DFT (r2SCAN) gives the (001) surface of MnIn3 (space group P42/mnm) a surface energy per unit area of 0.73 J m-2. hybrid DFT (HSE06) predicts that HfV2O6 (space group C2/m) has a theoretical Eg (direct) of 3.01 eV, a volumetric mass density of 5.09 g/cc and an energy relative to competing phases of 19 meV per atom. the RPA on the volume (on r²SCAN's orbitals) predicts that rhombohedral SrY2Rh9 (space group R-3m, rhombohedral) has a RPA atomic volume of 17.46 A^3/atom. HSE06+D3 gives BaSnS3 (space group Pnma) a theoretical band-gap energy of 1.73 eV. DFT (r2SCAN) gives tetragonal Mo5Ge3 (space group I4/mcm, tetragonal) a V/N of 15.0 A^3/atom. G0W0@HSE06 predicts that hexagonal actinium mononitride (space group P63mc, hexagonal) (start: HSE06) has a minimum direct energy gap Eg from HSE06-based G₀W₀ of 1.87 eV and a G0W0 offset of the lowest direct gap above the band gap (HSE06 starting point) of 0.64 eV. DFT (r2SCAN) predicts that the (01-15) surface of SrNi4O8 (space group R-3m) (remark: may be polar) has a surface energy per unit area of 0.87 J m-2. r²SCAN+rVV10 gives trigonal Na2BaS2 (space group P-3m1, trigonal) a formation energy of -1.74 eV per atom. DFT (r2SCAN) predicts that the (111) surface plane of cubic La12Ni6Pb (space group Im-3, cubic) (spin-restricted) has a work function of 2.85 eV. DFT (r2SCAN) gives triclinic Gd3CuO6 (space group P-1, triclinic) a formation energy of -2.97 eV per atom. DFT (r2SCAN) predicts that LaCr2Si2C (space group P4/mmm) has a formation energy of -0.42 eV per atom. DFT (r2SCAN) gives Mo2CoB2 (space group Immm) a formation energy of -0.46 eV per atom. hybrid DFT (HSE06) predicts that BiInS2 (space group P21/m) (remark: without spin-orbit coupling) has a theoretical band-gap energy of 0.20 eV. DFT (r2SCAN) predicts that hexagonal CaNi2Zn3 (space group P6/mmm, hexagonal) has an energy release (−ΔE) on reactive uptake of N2 of 2.95 eV per molecule and a N2 uptake by weight in the first reaction step of 1.6 %. r²SCAN+rVV10 gives monoclinic YAs3Te6 (space group P21/m, monoclinic) a volumetric mass density of 5.97 g/cc, an energy relative to competing phases of 50 meV per atom and an E_coh per atom of 3.24 eV per atom. DFT (r2SCAN) predicts that tetragonal Cr2Ga (space group I4/mmm, tetragonal) has a modulus of elasticity in shear of 96 GPa and an elastic modulus (E) of 217 GPa. DFT (r2SCAN) predicts that MAX-phase Ti2GaN has a volumetric mass density of 5.78 g/cc, an energy relative to competing phases of -41 meV per atom, an E_coh per atom of 5.57 eV per atom and a total density of states (TDOS) at EF of 0.41 per eV per atom. In the lab, it shows a density of 5.75 g/cm³ (hexagonal, from lattice parameters). DFT (r2SCAN) gives tetragonal Hf4TiN4 (space group I4/m, tetragonal) a theoretical band-gap energy of 0.00 eV. r²SCAN+rVV10 gives trigonal TmCoBr (space group P-3m1, trigonal) a formation energy of -1.11 eV per atom. DFT (PBEsol) gives orthorhombic W2CoB2 (space group Immm, orthorhombic) a formation energy of -0.53 eV per atom. r²SCAN+rVV10 predicts that trigonal W2TeSe3 (space group P3m1, trigonal) has a bulk elastic modulus of 50 GPa. G0W0 with the Bethe-Salpeter equation (from r²SCAN) predicts that orthorhombic Zr3WN6 (space group Cmc21, orthorhombic) has a lowest direct exciton energy (G0W0+BSE) of 2.66 eV and a S1 exciton binding energy on the G₀W₀ band structure of 0.222 eV. DFT (r2SCAN) gives rhombohedral Hf3Al4C6 (space group R-3m, rhombohedral) a formation energy of -0.61 eV per atom. r²SCAN+U gives monoclinic Sr2CrO5 (space group C2/m, monoclinic) (remark: not an altermagnet) a current spin polarization along the optimal direction of 0.00 %, a largest altermagnetic splitting between spin-up and spin-down bands of 0.00 eV and a mean altermagnetic band splitting of 0.000 eV. r²SCAN+rVV10 predicts that monoclinic dilead trioxide (space group P21/c, monoclinic) has a bulk elastic modulus of 86 GPa. DFT (r2SCAN) gives ilmenite cadmium metastannate a V/N of 13.0 A^3/atom. DFT (r2SCAN) gives orthorhombic La3InO6 (space group Cmc21, orthorhombic) a modulus of elasticity in shear of 45 GPa and an elastic modulus (E) of 121 GPa. hybrid DFT (HSE06) predicts that cubic Y2MnSe4 (space group Fd-3m, cubic) has a theoretical Eg (direct) of 2.09 eV, a theoretical band gap including spin-orbit coupling of 1.99 eV, a volumetric mass density of 4.66 g/cc and an energy relative to competing phases of 9 meV per atom. DFT (r2SCAN) gives the (10-10) surface plane of hexagonal LuInO3 (space group P63cm, hexagonal) a surface energy per unit area of 1.24 J m-2. DFT (r2SCAN) gives YMn6Sn6 (space group P6/mmm) a bulk elastic modulus of 58 GPa. DFT (r2SCAN) gives YRh4In3 (space group R-3m) a formation energy of -0.67 eV per atom. DFT (r2SCAN) predicts that hexagonal calcium hydroxide chloride (space group P63mc, hexagonal) has a V/N of 15.9 A^3/atom.